optB88-vdW predicts that a neutral H interstitial defect in HfTa₄Nb₂C₇ in P1̄ (supercell size: 28 atoms, reference: pure elements) (remark: doubtful: it includes the strain energy of another functional's geometry) has an energy of formation of 1.85 eV.
DFT-r2SCAN gives Co substituting for Ni (site 1 of 2) in Ni4ZnO8 in R-3m (1 in 8) (remark: not the ground state) an energy of substitution of -0.18 eV.
SevenNet-l3i5 (machine-learned potential) gives Cu replacing Mn in CrMnPd₆ in P4/mmm (1/4 substitution) an energy of substitution of 0.65 eV.
DFT-PBEsol gives Zn replacing Au in La₃AuGa₃Ge₂ in P31m (1/6 substitution) an energy of substitution of 0.61 eV.
PBEsol+DMFT gives MgPt₆Pd in Fm3̄m a largest paramagnetic-state d-shell local moment at long times of 0.033 μ_B and a largest instantaneous d-electron local moment of 0.761 μ_B.
HSE03 gives the (110) surface of IrGe in Pnma (9.0 Å film) (remark: doubtful: it includes the strain energy of another functional's geometry) a surface energy σ of 1.95 J/m².
DFT-r2SCAN gives a neutral vacant Cr site in inverse trirutile Cr₂WO₆ (supercell size: 36 atoms, reference: pure elements) (remark: not the ground state; doubtful) an energy of formation of 6.67 eV.
optB88-vdW predicts that the (110) surface of NbPtSi in Pnma (9.8 Å film) has a density of states within about 0.2 eV of the Fermi energy of 0.731 states/eV per atom.